First-principles data

| Compound | Symmetry | Case | Functional | Remark | Result |
|---|---|---|---|---|---|
| ferroelectric LiTaO3 | - | bismuth-on-lithium substitution | r2SCAN with HSE06 band edges | a further charge may be stable | highest stable defect charge state 4 e; lowest stable charge state 2 e |
| Al(CH3CH(CH2)CH3)3 adsorbed on Al/Ni-terminated NiAl(110) precovered with 3.0 (EtCp) per nm² | - | cell cross-section 1.64 nm^2 | RPBE//rev-vdW-DF2 | the same calculation in rev-vdW-DF2 missed its lab check on clean surfaces; an adsorbed state may be short-lived; it binds differently on the clean surface | ΔE_ads relative to the clean surface (positive = weaker adsorption) 0.06 eV |
| amorphous SiO2 bearing 2.1 trimethylsiloxy (OSiMe3) groups and 2.1 OH per nm² | - | O atom (in O2; bonded to O, and to C of the surface) of reacted O2 (turned into CH3O2 (with CH3 from the slab, on Si)), coverage = 0.69/nm2 | PBEsol ΔSCF on r2SCAN+rVV10 geometries | not checked against measurements; one small patch, and a learned potential made the glass; the surface is metastable, as it has a lower form; other products may be lower; less sure, as electrons probably drifted into a level that the hole pulls down | O 1s XPS peak shift in binding energy, referenced to O with 2 bonded H neighbours in H2O vapour -1.34 eV |
| amorphous Ga-Zn oxide (Ga:Zn = 1:1) | - | O atom (bonded to 1 Ga and 2 Zn; 3.68 Å from the defect) at interstitial H (charge +1; as a hydroxyl; nearest metals Zn at 2.4 Å, Ga at 2.4 Å, Zn at 2.4 Å, Ga at 2.6 Å and Zn at 3.0 Å) | HSE06 on r2SCAN geometries | such values missed their lab check; a learned potential made the glass | NQCC C_Q for ¹⁷O 5.56 MHz |
| vacuum-separated Hf0.5Zr0.5O2 (110) slab containing 8 cation layers and constructed from the monoclinic structure (space group P21/c) | - | layered Hf/Zr ordering, 1 adsorbed NH3 per face, 38 Å² surface cell | r2SCAN+rVV10 | not checked against measurements; sensitive to the arrangement of H | d_7,8 (cation layers numbered from the higher-E_vac surface) 1.276 Å |
| amorphous In-Ga-O with In:Ga = 1:2 | - | In atom (neighbours O at 2.01, 2.13, 2.14, 2.18 and 2.53 Å; nearest metal Ga at 3.06 Å; 3.88 Å from the defect) at an O vacancy (charge +2; the missing O was bonded to 2 In and 2 Ga; nearest metals In at 2.0 Å, Ga at 2.3 Å, Ga at 2.4 Å, In at 2.5 Å and In at 3.5 Å) | LAK on r2SCAN geometries | such values missed their lab check, which had only other elements; a learned potential made the glass | indium-115 quadrupolar coupling C_Q -356 MHz; EFG asymmetry parameter η 0.32 |
| zinc-blende BP | F-43m, #216 | scandium-on-boron substitution | HSE06 | - | lowest stable charge state 0.00 e |
| a-In–Ga–Zn–O with cation ratio In:Ga:Zn = 2:3:1 | - | O atom (bonded to 2 In and 2 Ga; 3.75 Å from the defect) at an O vacancy holding one H (charge -1; as H on metal; the missing O was bonded to 1 In and 2 Ga; nearest metals In at 1.8 Å, Ga at 1.8 Å, Ga at 2.4 Å, Zn at 2.8 Å and In at 2.9 Å) | r²SCAN | not checked against measurements; a learned potential made the glass; metals trap two of the electrons, and in HSE06 such forms are almost never as stable as charge +1; without the cell's charged background, about 0.2 eV higher per unit of positive charge; with the core hole its sign may differ | initial-state chemical shift of the O 1s binding energy from its mean in the defect-free film 0.66 eV; initial-state O 1s core-level binding energy shift relative to the same atom in the defect-free structure -0.10 eV |